Computed values

DFT-PBEsol run on ordered BaGa₂Te₁.₅Se₂.₅ (#6) finished: bulk modulus B0 = 28 GPa
DFT-PBEsol run on NaLa₂TaS₆ (#146) finished: bulk modulus B0 = 36 GPa
DFT-PBEsol run on LaYH₄ (#123), 1 + 1 superlattice finished: bulk modulus B0 = 76 GPa
EAM (force field) run on TiCuAl (#74) finished: bulk modulus B0 = 91 GPa
DFT-PBEsol run on Y₃RuNi₂ (#123) finished: bulk modulus B0 = 102 GPa
DFT-r2SCAN run on Al₂Se₅ (#87) finished: bulk modulus B0 = 24 GPa
PET-OMat-S (machine-learned potential) run on La2FeNiO6 (R-3) finished: bulk modulus B0 = 147 GPa
PET-OMAD-S (machine-learned potential) run on LiHfIrSn (F-43m) finished: bulk modulus B0 = 145 GPa
LDA+U run on ZnAl₂TiO₆ (#146) finished: bulk modulus B0 = 229 GPa
PET-OMAD-S+D3(BJ) (machine-learned potential) run on Ag2GaAlO4 (P-6m2) finished: bulk modulus B0 = 166 GPa
DFT-PBEsol run on CaMgPd₂Si₂ (#164) finished: bulk modulus B0 = 87 GPa
PET-MAD-S 1.6 (machine-learned potential) run on Pd₃PtIn₄ (#6) finished: bulk modulus B0 = 107 GPa